Simulation summary

When HfRuMoN3 [I4mm] is calculated with MACE-MPA-0 (machine-learned potential) (remark: doubtful: it relaxed to a cell whose proportions differ from the given one's by over 8%), the volume is 10.7 Å³ per atom.